a regular Si-Si bond with added H and OH near the interface of Si4O5N2 on Si(001) (1.0 Å into the Si from interface 1) was studied in HSE06 (remark: one site in one model; shallow levels aren't counted; a lower structure may be missing), where its stable charge state throughout the Si band gap equals 0.00 e.

a Si dangling bond (backed by two O and one Si) with added SH near the interface of SiO2 on Si(001) (model 2) (0.9 Å into the amorphous SiO2 from interface 1) was studied in HISS (remark: one site in one model; shallow levels aren't counted; a lower structure may be missing; its depth differs with its charge), where its stable charge state throughout the Si band gap equals 0.00 e.

a Si vacancy with added 4 H near the interface of HfO2/SiO2 on Si(001) (3.0 Å into the Si from interface 1, the upper (001) face of Si against SiO2) was studied in HISS (remark: one site in one model; shallow levels aren't counted), where its stable charge state throughout the Si band gap equals 0.00 e.

the B_Si–H complex near the Si(001)/HfO$_{2}$ interface (8.6 Å into the Si from interface 1, the upper (001) face of Si against HfO2) was studied in HSE06 (remark: one site in one model; shallow levels aren't counted), where its stable charge state throughout the Si band gap equals 0.00 e.

Within HISS, H interstitial close to the Si(111)/Si$_{3}$N$_{4}$ interface (0.6 Å into the amorphous Si3N4 from interface 1, bonded to 1 N at charge +1, bonded to 1 Si at charge -1) (remark: one site in one model; shallow levels aren't counted; its depth differs with its charge) is found to have a stable charge state throughout the Si band gap of 1 e.

Within TASK, interstitial H near the interface of Hf0.5Zr0.5O2/SiO2 on Si(001) (2.1 Å into the amorphous SiO2 from interface 2, the first interface of SiO2 with Hf0.5Zr0.5O2, bonded to 1 O at charge +1, bonded to 1 Hf at charge -1) (remark: one site in one model; shallow levels aren't counted) is found to have a stable charge state throughout the Si band gap of -1 e.